Calculated properties

1. ordered CoGe$_{0.4}$Si$_{0.6}$ (C2/m, #12), +1.5% biaxial strain parallel to (001): PBEsol mean atomic volume 11.2 Å³ per atom
2. BaO$_{6}$RuSrTi (F-43m, #216): MACE-MPA-0 (machine-learned potential) (remark: without LO-TO splitting) top zone-centre optical mode 719 cm-1
3. HfSi3O8 (C222): PBEsol (remark: without LO-TO splitting) top zone-centre optical mode 932 cm-1
4. TaP (tantalum monophosphide) (I4$_{1}$md, #109), -0.8% uniaxial strain parallel to [100]: PET-OMAD-S (machine-learned potential) mean atomic volume 15.4 Å³ per atom
5. CO$_{4}$Sn (Cc, #9), +2% biaxial strain parallel to (001): PBEsol strain energy per atom 2.531 meV atom⁻¹, average of the two in-plane principal stresses (tension taken as positive) 2.041 GPa
6. BiNa$_{6}$Sb (P-6m2, #187): PBE mean atomic volume 30.7 Å³ per atom
7. AgCuGa$_{2}$Se$_{4}$ (I-4, #82), under 6 GPa: HSE06 calculated lowest direct bandgap 1.550 eV
8. GeSiTi (F222, #22), -3% uniaxial strain parallel to [001]: PBE average DOS within approximately ±0.2 eV of the Fermi level 0.335 states/eV per atom, axial stress under uniaxial loading (tensile positive) -10.65 GPa
9. Al$_{4}$CdO$_{8}$Zn (F-43m, #216): MACE-MPA-0 (machine-learned potential) lowest zone-centre optic mode frequency (negative when imaginary) 152.2 cm-1
10. Mg4Zn3O7 (R3m), +1% biaxial strain in the (0001) plane, other dimensions held: PBEsol strain energy per atom 2.180 meV atom⁻¹, average of the two in-plane principal stresses (tension taken as positive) 3.997 GPa
11. HfO$_{6}$Ta$_{2}$ (P-3m1, #164): MACE-MPA-0 (machine-learned potential) (remark: doubtful: it relaxed to a cell whose proportions differ from the given one's by over 8%) shear modulus (VRH average) 75.14 GPa, VRH Young's modulus 207.7 GPa, elastic tensor component C$_{11}$ 388.2 GPa, elastic tensor component C$_{12}$ 218.6 GPa, elastic tensor component C$_{13}$ 270.6 GPa, elastic tensor component C$_{33}$ 342.0 GPa
12. ordered Ge$_{0.5}$Si$_{2.5}$N$_{4}$ (Pm, #6), +2% uniaxial deformation along [010], cell otherwise fixed: PET-OMAD-S (machine-learned potential) strain energy per atom 6.204 meV atom⁻¹, axial stress under uniaxial loading (tensile positive) 9.071 GPa
13. AlGaO$_{6}$Sc$_{2}$ (R3, #146): SevenNet-l3i5 (machine-learned potential) lowest zone-centre optic mode frequency (negative when imaginary) 165.0 cm-1
14. AgGaHg$_{2}$S$_{4}$ (Pmn2$_{1}$, #31): SCAN m$_{h}$* (harmonic average over directions) 0.228 mₑ
15. ZB gallium monoarsenide: PET-MAD-S 1.6 (machine-learned potential) heat of formation -0.44 eV atom⁻¹; vs measured: formation enthalpy -17 kcal/mol (298 K)
16. AlCNZr (P4/mmm, #123), -0.75% biaxial strain parallel to (001): PBEsol average DOS within approximately ±0.2 eV of the Fermi level 0.245 states/eV per atom, strain energy per atom 2.193 meV atom⁻¹, average of the two in-plane principal stresses (tension taken as positive) -4.124 GPa